According to r²SCAN, MoNbZr₂C₄ (R3m) (remark: metallic, and in good metals electrons carry most of the heat) has a B/G ratio of 1.47, a longitudinal wave speed cL of 8.48 km/s, a transverse sound velocity of 5.07 km/s, a vm of 5.61 km/s, a Debye temperature TD of 732 K and a lower limit of lattice thermal conductivity of 2.0 W/(m K).

According to r²SCAN, Au₄MgY₃ (R3̄m) (remark: metallic, and in good metals electrons carry most of the heat) has a B/G ratio of 4.06, a longitudinal wave speed cL of 3.37 km/s, a transverse sound velocity of 1.45 km/s, a vm of 1.64 km/s, a Debye temperature TD of 174 K and a lower limit of lattice thermal conductivity of 0.45 W/(m K).